Calculated properties

- Nb2VC2 (C2/m): GGA-PBEsol mean atomic volume 12.0 Å³ per atom
- BaCa2MgSnSiO8 (P3): r²SCAN mean atomic volume 13.5 Å³ per atom
- CsAlTe2 (I4/mcm): r²SCAN mean atomic volume 38.0 Å³ per atom
- BaSiSe3 (C2/m): r²SCAN mean atomic volume 29.2 Å³ per atom